- a-Al2SiO5, reaction Al-O + HBr → Al-Br + H-O of one molecule with one Al-O bond, bond selected as typical, Al–O distance 1.81 Å, first shell of 4 O for the attacked Al and 3 Al for the leaving O, Al–O–Al angles involving the bond 110°, 115°: PBE0-D3(BJ) on r²SCAN+rVV10 geometries (remark: a learned potential made the glass; the attacked bond doesn't fully break; the search may have missed a lower form) calculated zone-centre energy gap of the cell at the product geometry 6.13 eV
- amorphous LaAlO3, reaction Al-O + H2S → Al-SH + H-O of one molecule with one Al-O bond, at one 1.73 Å bond picked for a low transition state, with the attacked Al bonded to 4 O, and the leaving O to 2 Al and 1 La at angles of 114° and 138° to the bond: PBE0-D3(BJ) on r²SCAN+rVV10 geometries (remark: a learned potential made the glass) calculated E_LUMO − E_HOMO at Γ for the starting cell without the molecule 6.00 eV, calculated Γ-point electronic gap of the cell in the initial state (molecule in place, not yet reacted) 6.04 eV